Simulation summary

With rev-vdW-DF2, we obtain for an ordered monolayer of the alcohol C18H38O (R-OH → RO* + ½ H2, R = octadecyl) on clean Al(111) single-crystal surface (packing density 4.15 molecules/nm², 2 per supercell) (remark: this kind of calculation missed its lab check; such changes were mostly too negative; a thicker slab binds a little more weakly) a ΔΦ of -0.82 eV. Calculations on an ordered monolayer of the amine C12H27N (R-NH2 → RNH2*, R = dodecyl) on clean Rh(111) single-crystal surface (packing density 5.36 molecules/nm², 1 per supercell) with optB88-vdW on rev-vdW-DF2 geometries (remark: this kind of calculation missed its lab check; such changes were mostly too negative; noisy by about 0.05 eV) yield a ΔΦ of -3.36 eV. With BEEF-vdW on rev-vdW-DF2 geometries, we obtain for an ordered monolayer of the thiol C2H6S (R-SH → RS* + H*, R = ethyl, H* on a surface anion) on clean AlN(10-10) surface (packing density 3.24 molecules/nm², 1 per supercell) (remark: this kind of calculation missed its lab check; such changes were mostly too negative) a ΔWF upon coating (vacuum-level offset, band bending not included) of -0.78 eV. With optB88-vdW on rev-vdW-DF2 geometries, we obtain for an ordered monolayer of the sulfonic acid C10H5F17O3S (R-SO3H → RSO3* + H*, R = 1H,1H,2H,2H-perfluorodecyl, H* on a surface anion) on bare rutile TiO2(110) (2.61 molecules per nm², 1 per cell) (remark: this kind of calculation missed its lab check; sensitive to the slab's thickness; such changes were mostly too negative) a ΔWF upon coating (vacuum-level offset, band bending not included) of -0.14 eV. Calculations on an ordered monolayer of the phosphonic acid C11H23O3P (R-PO(OH)2 → RPO3H* + ½ H2, R = undec-10-enyl) on clean Au(111) single-crystal surface (packing density 4.58 molecules/nm², 1 per supercell) with r2SCAN+rVV10 on rev-vdW-DF2 geometries (remark: this kind of calculation missed its lab check; such changes were mostly too negative; without the herringbone reconstruction) yield a ΔΦ of -0.67 eV. With optB88-vdW on rev-vdW-DF2 geometries, we obtain for an ordered monolayer of the carboxylic acid C13H23F3O2 (R-COOH → RCOO* + ½ H2, R = 12,12,12-trifluorododecyl) on clean Pt(111) single-crystal surface (packing density 3.75 molecules/nm², 1 per supercell) (remark: this kind of calculation missed its lab check; such changes were mostly too negative; noisy by about 0.05 eV) a ΔΦ of -0.93 eV. With rev-vdW-DF2, we obtain for an ordered monolayer of the amine C18H39N (R-NH2 → RNH2*, R = octadecyl) on clean RuAl(110) surface (packing density 5.32 molecules/nm², 2 per supercell) (remark: this kind of calculation missed its lab check; r2SCAN+rVV10's magnetism here may be an artefact; such changes were mostly too negative; its size may be too small, as electrons may leak into the layer) a ΔΦ of -3.20 eV. With rev-vdW-DF2, we obtain for an ordered monolayer of the phosphonic acid C6H7O3P (R-PO(OH)2 → RPO3* + H2, R = phenyl) on clean Ni(111) single-crystal surface (packing density 3.85 molecules/nm², 2 per supercell) (remark: this kind of calculation missed its lab check; such changes were mostly too negative) a ΔΦ of -1.31 eV.